Simulation summary

1. clean Cu(111), C atom (in C2H5; bonded to 3 H and C) of reacted ZnEt2 (split into C2H5Zn (on Cu) and C2H5 (on Cu)), at a coverage of 0.67/nm²: r2SCAN ΔSCF on r2SCAN+rVV10 geometries (remark: not checked against measurements; other products may be lower) core-level C 1s binding-energy shift (relative to C bonded to 3 H and C in gaseous ZnEt2, after adding the adsorbate-free surface's work function) -1.18 eV, initial-state part of the C 1s shift (relative to C bonded to 3 H and C in gaseous ZnEt2, after adding the adsorbate-free surface's work function) 1.18 eV, final-state (screening) part of the C 1s shift (relative to C bonded to 3 H and C in gaseous ZnEt2, after adding the adsorbate-free surface's work function) -2.36 eV
2. (101) surface of α-cristobalite SiO2 with a single-silanol density of 4.9 nm⁻², C atom (in a molecule with no bond to the surface; bonded to 2 H, N and C; one of 8 alike) of intact adsorbed Hf(NEt2)4, at a coverage of 0.61/nm²: r2SCAN ΔSCF on r2SCAN+rVV10 geometries (remark: not checked against measurements; at best metastable, as a reacted form is lower) core-level C 1s binding-energy shift (relative to C bonded to 2 H, N and C in gaseous Hf(NEt2)4) 0.40 eV, initial-state part of the C 1s shift (relative to C bonded to 2 H, N and C in gaseous Hf(NEt2)4) 0.82 eV, final-state (screening) part of the C 1s shift (relative to C bonded to 2 H, N and C in gaseous Hf(NEt2)4) -0.42 eV
3. (0001) face of beta-Si3N4 bearing 6.0 NH2 and 6.0 NH species per square nanometre, C atom (in C9H17N2Zr; bonded to 3 H and N; one of 4 alike) of the adsorbed product of the step N-H* + ZrCp(NMe2)3 → N-Zr(C5H5)(NMe2)2* + HNMe2, at a coverage of 0.67/nm²: r2SCAN ΔSCF on r2SCAN+rVV10 geometries (remark: not checked against measurements; the product may have lower forms) core-level C 1s binding-energy shift (relative to C bonded to 3 H and N in gaseous ZrCp(NMe2)3) -1.12 eV, initial-state part of the C 1s shift (relative to C bonded to 3 H and N in gaseous ZrCp(NMe2)3) -0.23 eV, final-state (screening) part of the C 1s shift (relative to C bonded to 3 H and N in gaseous ZrCp(NMe2)3) -0.89 eV
4. Ru(0001) fully covered with fcc-site H, C atom (in C6H12; bonded to H and 2 C, and to Ru of the surface; C-C 1.49 to 1.53 Å, C-surface Ru 2.17 Å) of reacted 3-hexyne (turned into C6H11 (with H from the slab, on H and Ru)), at a coverage of 0.99/nm²: r2SCAN ΔSCF on r2SCAN+rVV10 geometries (remark: not checked against measurements; other products may be lower) core-level C 1s binding-energy shift (relative to C bonded to 2 C in gaseous hexyne, after adding the adsorbate-free surface's work function) -1.68 eV, initial-state part of the C 1s shift (relative to C bonded to 2 C in gaseous hexyne, after adding the adsorbate-free surface's work function) 1.58 eV, final-state (screening) part of the C 1s shift (relative to C bonded to 2 C in gaseous hexyne, after adding the adsorbate-free surface's work function) -3.26 eV